Simulation summary

Within DFT-r2SCAN, Rb4SeTe [R-3m] (biaxially strained by -3.6% in the (11-20) plane) (remark: without LO-TO splitting) is found to have a highest Γ-point phonon frequency of 116 cm⁻¹.